DFT results

TlCuMnSe2 (space group I-4m2), Mn_Cu× center, 25-atom cell, from the pure elements / optB88-vdW (remark: not the ground state; doubtful: it includes the strain energy of another functional's geometry) / defect formation energy 0.69 eV
Ti3AuC (space group Pm-3m), neutral Ti vacancy, 40-atom cell, from the pure elements / r2SCAN+SOC (remark: doubtful) / defect formation energy 3.74 eV